PBE+D3(BJ) gives Sn4Si3Ge5 (Cm, no. 8) a formation energy of 0.1 eV/atom.

DFT-PBE gives Al3Sc4N7 (C2/m) a formation energy of -1.5 eV/atom.

DFT-PBE predicts that Si3Ge2Sn (Imm2, no. 44) (remark: doubtful: it includes the strain energy of another functional's geometry) has a formation energy of 0.1 eV/atom.

DFT-PBEsol predicts that AgGaNBr (R3m) has a formation energy of -0.2 eV/atom.

LDA+SOC gives NaBi (P4/mmm) (remark: doubtful: it includes the strain energy of another functional's geometry) a formation energy of -0.3 eV/atom. In experiments on it, the formation enthalpy is -15.6 kcal/mol, or -0.338 eV/atom (298 K).

PET-OMat-S (machine-learned potential) gives ordered Ta0.5Nb0.5AsSb0.25P0.75 (Cm, no. 8) a formation energy of -0.5 eV/atom.

PET-MAD-S 1.6 (machine-learned potential) gives a sheet of GeSb2SeTe3 (R3m) (1 layer) (remark: doubtful: it includes the strain energy of another functional's geometry) a formation energy of -0.1 eV/atom.

DFT-PBEsol gives Nb2Ti2CN3 (I4/mmm) a formation energy of -1.4 eV/atom.

PBE+D3(BJ) gives a nanosheet of AsSbSeTe2 (R3m, no. 160) (layer number N = 1) a formation energy of 0.0 eV/atom.

SevenNet-0 (machine-learned potential) predicts that Cs2PdHgI6 (I4/mmm, no. 139) has a formation energy of -0.9 eV/atom.

AM05 gives ordered PtPdGe0.5Si1.5 (Pm, no. 6) (remark: doubtful: it includes the strain energy of another functional's geometry) a formation energy of -0.7 eV/atom.

r2SCAN+rVV10 gives NbVO5 (Cm, no. 8) a formation energy of -2.7 eV/atom.